Computed values

Compound; Case; Method; Remark; Result
gas-phase reaction Y(acac)3 → Y(acac)2 + acac; acac: acetylacetonato; PBE0-D3(BJ); "not checked against measurements; the functionals disagree widely"; "bond dissociation enthalpy at 298 K 478.4 kJ/mol; reaction entropy at 298 K and 1 bar 197 J/(mol K)"
gas-phase reaction Si(OH)4 → Si(OH)3 + OH; -; PBE0-D3(BJ); not checked against measurements; "bond dissociation enthalpy at 298 K 549.4 kJ/mol; reaction entropy at 298 K and 1 bar 172 J/(mol K)"
gas-phase reaction ZnH(iPr) → ZnH + iPr; -; ωB97M-V//PBE0-D3(BJ); this method missed its lab check; "bond dissociation enthalpy at 298 K 260.1 kJ/mol; Gibbs energy of reaction at 298 K and 1 bar 211 kJ/mol; Gibbs energy of reaction at 500 K and 1 bar 179 kJ/mol; Gibbs energy of reaction at 700 K and 1 bar 147 kJ/mol"
gas-phase reaction Si(NMe2)3(acac) → Si(NMe2)3 + acac; acac: acetylacetonato; ωB97M(2)//PBE0-D3(BJ); not checked against measurements; bond dissociation enthalpy at 298 K 429.0 kJ/mol
gas-phase reaction Ga(allyl)3 → Ga(allyl)2 + allyl; -; PBE0-D3(BJ); not checked against measurements; "bond dissociation enthalpy at 298 K 224.0 kJ/mol; reaction entropy at 298 K and 1 bar 175 J/(mol K)"
gas-phase reaction WF5(OEt) → WF5 + OEt; -; r2SCAN-D4//PBE0-D3(BJ); not checked against measurements; bond dissociation enthalpy at 298 K 395.2 kJ/mol
the gas-phase reaction Fe(iPr-fmd)3 → Fe(iPr-fmd)2 + iPr-fmd; iPr-fmd: N,N'-diisopropylformamidinato; r2SCAN-D4//PBE0-D3(BJ); "not checked against measurements; a ground state's spin is unsure"; bond dissociation enthalpy at 298 K 209.2 kJ/mol
gas-phase reaction Mg(acac)2 → Mg(acac) + acac; acac: acetylacetonato; ωB97M-V//PBE0-D3(BJ); not checked against measurements; "bond dissociation enthalpy at 298 K 531.4 kJ/mol; Gibbs energy of reaction at 298 K and 1 bar 468 kJ/mol; Gibbs energy of reaction at 500 K and 1 bar 422 kJ/mol; Gibbs energy of reaction at 700 K and 1 bar 377 kJ/mol"
gas-phase reaction Pd(dmp)2 → Pd(dmp) + dmp; dmp: 3-dimethylaminopropyl; r2SCAN-D4//PBE0-D3(BJ); not checked against measurements; bond dissociation enthalpy at 298 K 332.9 kJ/mol
gas-phase reaction InMe2(NEt2) → InMe2 + NEt2; -; ωB97M(2)//PBE0-D3(BJ); not checked against measurements; bond dissociation enthalpy at 298 K 268.5 kJ/mol
gas-phase reaction GeCl2(OH2) → GeCl2 + H2O; -; r2SCAN-D4//PBE0-D3(BJ); not checked against measurements; bond dissociation enthalpy at 298 K 57.5 kJ/mol
gas-phase reaction InCl(NMe2)2 → In(NMe2)2 + Cl; -; ωB97M(2)//PBE0-D3(BJ); "not checked against measurements; a structure keeps a stray imaginary mode"; bond dissociation enthalpy at 298 K 395.6 kJ/mol
gas-phase reaction AlEt3(NH2Me) → AlEt3 + MeNH2; -; ωB97M(2)//PBE0-D3(BJ); this method missed its lab check; bond dissociation enthalpy at 298 K 113.3 kJ/mol
gas-phase reaction Ir(C5Me5)(C2H4)2 → Ir(C2H4)2 + C5Me5; -; CCSD(T)//PBE0-D3(BJ); not checked against measurements; bond dissociation enthalpy at 298 K 382.1 kJ/mol
gas-phase reaction RuCp(allyl)(CO) → RuCp(CO) + allyl; -; r2SCAN-D4//PBE0-D3(BJ); not checked against measurements; bond dissociation enthalpy at 298 K 339.8 kJ/mol
gas-phase reaction Ga(NMe2)2(OH) → Ga(NMe2)2 + OH; -; CCSD(T)//PBE0-D3(BJ); not checked against measurements; bond dissociation enthalpy at 298 K 442.6 kJ/mol